DFT results

## orthorhombic Cd$_8$Se$_5$STe$_2$ (F222)
PET-MAD-S 1.6 (machine-learned potential) results
remark: without LO-TO splitting
highest optical phonon frequency at Γ: 179 cm^-1

## rhombohedral Nb$_4$W$_2$RuCu (R-3m)
SevenNet-0 (machine-learned potential) results
remark: without LO-TO splitting
highest optical phonon frequency at Γ: 194 cm^-1

## monoclinic Ta$_4$V$_3$CrFe$_4$ (P2/m)
DFT-PBEsol results
remark: without LO-TO splitting
highest optical phonon frequency at Γ: 380 cm^-1

## orthorhombic GaAl$_3$P$_4$ (Pmm2), +1.5% biaxial strain parallel to (100), zero out-of-plane strain
GAM results
remark: without LO-TO splitting
highest optical phonon frequency at Γ: 419 cm^-1

## monoclinic Sc$_6$P$_4$SeS (C2)
PET-MAD-S 1.6 (machine-learned potential) results
remark: without LO-TO splitting
highest optical phonon frequency at Γ: 348 cm^-1

## ScNi2TaO6 (R3)
DFT-r2SCAN results
remark: without LO-TO splitting
highest optical phonon frequency at Γ: 769 cm^-1

## monoclinic Y$_6$GeTe$_3$Se$_2$ (C2/m)
DFT-PBEsol results
remark: without LO-TO splitting
highest optical phonon frequency at Γ: 221 cm^-1

## AuAgCu6In4 (P3m1)
MACE-MPA-0 (machine-learned potential) results
remark: without LO-TO splitting
highest optical phonon frequency at Γ: 172 cm^-1

## orthorhombic NbMnCoPt (Pmmm)
DFT-r2SCAN results
remark: doubtful; without LO-TO splitting
highest optical phonon frequency at Γ: 266 cm^-1

## Ti3ZrIn2C2 (P-3m1)
PET-OMAD-S (machine-learned potential) results
remark: without LO-TO splitting
highest optical phonon frequency at Γ: 629 cm^-1

## La2SbS (Imma)
MACE-MPA-0 (machine-learned potential) results
remark: without LO-TO splitting
highest optical phonon frequency at Γ: 199 cm^-1

## tetragonal BaMnP (P4/nmm)
SevenNet-0 (machine-learned potential) results
remark: without LO-TO splitting
highest optical phonon frequency at Γ: 321 cm^-1

## rhombohedral HfTi$_3$C$_2$N$_2$ (R-3m)
DFT-r2SCAN results
remark: without LO-TO splitting
highest optical phonon frequency at Γ: 706 cm^-1

## Be2Hf (P6/mmm), +0.75% uniaxial strain along [11-20]
DFT-r2SCAN results
remark: without LO-TO splitting
highest optical phonon frequency at Γ: 632 cm^-1

## NaCa2GaO4 (I-42m)
DFT-PBEsol results
remark: without LO-TO splitting
highest optical phonon frequency at Γ: 603 cm^-1

## tetragonal Ag$_5$Sn$_2$ (P4/mmm)
DFT-r2SCAN results
remark: doubtful: it relaxed to a cell whose proportions differ from the given one's by over 8%; without LO-TO splitting
highest optical phonon frequency at Γ: 159 cm^-1